Computed values

NiBe₃ in Pm3̄m, no. 221, (111) surface plane, no spin by PBE => surface energy 1.97 J/m2
Pt2B2O in I4/mmm, (114) surface by PBE => surface energy 1.31 J/m2
YRhSi₃ in I4mm, no. 107, (101) surface plane by r2SCAN => surface energy 1.38 J/m2
Ir3Ge7-type Mo₃Sb₇, (111) surface plane by r2SCAN => surface energy 0.91 J/m2
BaPt2 in Fd-3m, (331) surface by r2SCAN => surface energy 1.01 J/m2
Nb₄CuSiSb₂ in I4/mcm, no. 140, (210) surface plane by r2SCAN => surface energy 1.32 J/m2
Pt₂BeB₂ in I4/mmm, no. 139, (001) surface plane by PBE => surface energy 1.38 J/m2
LuCuS2 in P3m1, (10-12) surface by r2SCAN => surface energy 0.57 J/m2
CaPdH₂ in P4/mmm, no. 123, (101) surface plane by r2SCAN+rVV10 => surface energy 0.88 J/m2
Pa₃Sb in Pm3̄m, no. 221, (110) surface plane by PBE => surface energy 1.54 J/m2
MgAu8 in C2/m, (001) surface by r2SCAN => surface energy 0.83 J/m2
La₃Mg₃Ni₂Zn in P6̄2m, no. 189, (213̄0) surface plane, no spin by r2SCAN => surface energy 0.94 J/m2
KBaPt₂ in Pmmn, no. 59, (101) surface plane by PBE => surface energy 0.39 J/m2
ZrMoP in P6̄2m, no. 189, (112̄1) surface plane by PBE => surface energy 2.12 J/m2
RbIn₃Br₄ in P1̄, no. 2, (001) surface plane by r2SCAN+rVV10 => surface energy 0.17 J/m2
YThH₄ in P4/mmm, no. 123, (100) surface plane by r2SCAN+rVV10 => surface energy 1.50 J/m2